Calculated properties

According to HSE, the Hf(Ta) defect (site 3 of 3) in Ta5Mo4 (P-3m1) (1 in 20) has a density of electronic states g(E) within roughly 0.4 eV on either side of the Fermi level of 0.700 states/eV per atom.
At the LDA level, the As(Se) defect (site 3 of 3) in Ta2Se3Te (P-6m2) (1 in 18) shows a density of electronic states g(E) within roughly 0.4 eV on either side of the Fermi level of 0.760 states/eV per atom.